Simulation summary

Task: estimate the rev-vdW-DF2 result for a single Ag_Al defect 4.0 Å beneath the Al-terminated Al3Ta(110) surface.
Answer: height of Ag above the clean surface's top atoms -3.90 Å, displacement of Ag from the lattice site 0.07 Å, distance from Ag to the nearest Ta 2.80 Å, distance from Ag to the nearest Al 2.81 Å, Bader charge of Ag -1.03 e and largest displacement of a host atom 0.16 Å

Q: What does rev-vdW-DF2 give for Ag in place of one Si atom 4.6 Å below the Si-terminated NiSi2(111) surface?
A: The height of Ag above the clean surface's top atoms is -4.60 Å, the displacement of Ag from the lattice site is 0.02 Å, the distance from Ag to the nearest Ni is 2.51 Å, the distance from Ag to the nearest Si is 2.67 Å, the Bader charge of Ag is -0.20 e and the largest displacement of a host atom is 0.20 Å.